Calculated properties

CuMg5Ni2O8 (P4/mmm) by r²SCAN+U -> heat of formation -2.30 eV/atom
CCaFKO3 (P-6m2) by DFT (r2SCAN) -> 2p-projected electron count per F site in the occupied bands 5.8, centroid of the occupied F 2p PDOS (E_VBM = 0) -3.24 eV
ZrCu3Si2 (C2/m) by DFT (r2SCAN) -> heat of formation -0.40 eV/atom
C6Cr22W (Fm-3m) by DFT (r2SCAN) -> heat of formation 0.12 eV/atom